crystal; case; method; result
wurtzite AlN; Mg_Al–Mg_Al complex, charge -1, spin 1/2, about Cs symmetry, nucleus: N with 3 Al at 1.85 to 1.87 Å and 1 Mg at 2.06 Å, 3.12 Å from the atom with the most spin; DD-PBE0 on HSE06 geometries; "isotropic ¹⁴N hyperfine coupling a 4.87 MHz; axial ¹⁴N hyperfine coupling b (A∥ = a + 2b) 4.27 MHz; quadrupole coupling eQVzz/h of ¹⁴N 0.44 MHz; net spin on the atom (in its Voronoi cell) 0.080 electrons"
hexagonal GaN; Al_Ga–Zn_Ga complex, charge 0, spin 1/2, about C1 symmetry, nucleus: N with 3 Ga at 1.95 Å and 1 Zn at 2.24 Å, with the most spin; HSE06 hybrid DFT; "isotropic ¹⁴N hyperfine coupling a 22.7 MHz; axial ¹⁴N hyperfine coupling b (A∥ = a + 2b) 28.1 MHz; quadrupole coupling eQVzz/h of ¹⁴N 3.91 MHz; field-gradient asymmetry η 0.00; net spin on the atom (in its Voronoi cell) 0.588 electrons; net s spin on the atom (in its PAW sphere) 0.016 electrons"